Q: What does PBE give for Al₄ScSi₂Ti (P4̄m2) (without spin polarization)?
A: The density is 3.39 g cm⁻³, the atomization energy per atom is 4.43 eV/atom and the density of states at the Fermi energy is 0.25 per eV per atom.

Q: What does r²SCAN give for CsK2P (P-3m1)?
A: The density is 2.61 g cm⁻³, the signed distance to the hull of all other phases (positive above) is 1 meV atom⁻¹ and the atomization energy per atom is 1.78 eV/atom.

Q: What does PBE give for CuH₄O₆Te (C2)?
A: The density is 3.53 g cm⁻³, the signed distance to the hull of all other phases (positive above) is 28 meV atom⁻¹ and the atomization energy per atom is 3.68 eV/atom.

Task: estimate the r²SCAN+U result for CrCs₂F₆Mg (P4/mmm).
Answer: density 4.90 g cm⁻³ and signed distance to the hull of all other phases (positive above) 71 meV atom⁻¹

Task: estimate the r²SCAN result for B₄Os₂Ru₃Th₂ (Fmmm).
Answer: density 12.62 g cm⁻³, signed distance to the hull of all other phases (positive above) 31 meV atom⁻¹, atomization energy per atom 7.06 eV/atom and density of states at the Fermi energy 0.50 per eV per atom

In experiments on HfSe2 (P-3m1), the density is 7.46 g/cm³.
Q: What does PBE give for hafnium(IV) selenide (P6₃mc)?
A: The density is 6.30 g cm⁻³, the signed distance to the hull of all other phases (positive above) is -192 meV atom⁻¹ and the atomization energy per atom is 5.23 eV/atom.

Q: What does r²SCAN give for AlC₃Cr₂V₂ (P6₃/mmc)?
A: The density is 5.44 g cm⁻³, the atomization energy per atom is 5.71 eV/atom and the density of states at the Fermi energy is 0.46 per eV per atom.

Task: estimate the PBE result for IrO₄Rb₃ (Pmn2₁).
Answer: density 4.79 g cm⁻³, signed distance to the hull of all other phases (positive above) -62 meV atom⁻¹ and atomization energy per atom 3.96 eV/atom

Task: estimate the r²SCAN result for Au₂SiU (Cmcm).
Answer: density 13.34 g cm⁻³, signed distance to the hull of all other phases (positive above) 35 meV atom⁻¹, atomization energy per atom 4.64 eV/atom and density of states at the Fermi energy 0.55 per eV per atom

Task: estimate the r²SCAN result for Ca2Al3O6 (I-43m).
Answer: density 2.35 g cm⁻³, signed distance to the hull of all other phases (positive above) 55 meV atom⁻¹ and atomization energy per atom 6.07 eV/atom

In experiments on Be12Mo (I4/mmm), the density is 3 g/cm³ (ceramic, 298 K).
Task: estimate the r²SCAN result for Be₁₂Mo (I4/mmm).
Answer: density 3.11 g cm⁻³, signed distance to the hull of all other phases (positive above) -25 meV atom⁻¹, atomization energy per atom 4.07 eV/atom and density of states at the Fermi energy 0.12 per eV per atom

Task: estimate the r²SCAN result for TiP2S6 (Fdd2).
Answer: density 2.12 g cm⁻³, signed distance to the hull of all other phases (positive above) -46 meV atom⁻¹ and atomization energy per atom 3.94 eV/atom

Q: What does r²SCAN+rVV10 give for Cs₂HfP₂ (Ibam)?
A: The density is 4.59 g cm⁻³, the signed distance to the hull of all other phases (positive above) is -18 meV atom⁻¹ and the atomization energy per atom is 3.94 eV/atom.

Task: estimate the r²SCAN result for Ga₂IrLi₄ (R3̄m).
Answer: density 5.83 g cm⁻³, signed distance to the hull of all other phases (positive above) 13 meV atom⁻¹, atomization energy per atom 3.11 eV/atom and density of states at the Fermi energy 0.35 per eV per atom

Q: What does r²SCAN+rVV10 give for Br₄Cl₃Cr₃Te (P3m1)?
A: The density is 4.21 g cm⁻³ and the atomization energy per atom is 3.30 eV/atom.

Q: What does r²SCAN+rVV10 give for Ni₃O₆Zn₂ (C2/m)?
A: The density is 6.31 g cm⁻³, the signed distance to the hull of all other phases (positive above) is 99 meV atom⁻¹, the atomization energy per atom is 4.47 eV/atom and the density of states at the Fermi energy is 0.36 per eV per atom.